compound  symmetry  case  theory  remark  calculated smallest direct gap [eV]  expt.
TiSiC₂  P4̄m2, #115  -  PBE  -  0.440  -
AlB₃N₄  P6̄m2, #187  -  GW (G0W0@PBE)  -  5.289  -
AgLaW₂Se₈  I4̄, #82  -  PBE  doubtful: the gap is so narrow that the bands may be crossed or inverted  0.205  -
B4 magnesia  -  +0.8% uniaxial strain along [11-20]  GW (G0W0@PBE)  -  5.582  unstrained MgO (Fm-3m): band gap 7.77 eV
Y₂ZnSe₄  P3m1, #156  at 1.5 GPa  r²SCAN  -  0.791  -
ordered In₀.₄Al₀.₆As  R3m, #160  -  HSE03  -  1.147  -
ordered Ge₀.₃Si₀.₇  Cm, #8  -  LDA  -  0.777  -
BaCaTi2O6  Fm-3m  +0.75% biaxial strain in the (111) plane  PBE0  -  3.915  -
potassium hexabromoselenate  Fm3̄m, #225  -  PBE0@PBE  -  3.441  -
ordered In₀.₅Ga₀.₂₅Al₀.₂₅As₀.₇₅P₀.₂₅  Cm, #8  +2.4% biaxial strain in the (001) plane  PBEsol  -  0.275  -
cubic cuprous telluride  -  at 6 GPa  PBE  -  0.152  -
defect chalcopyrite zinc gallium selenide  -  +1% biaxial strain in the (001) plane  HSE06@PBE  -  2.184  unstrained ZnGa2Se4 (defect chalcopyrite, I-4): band gap 2.2 eV (298 K, approximate)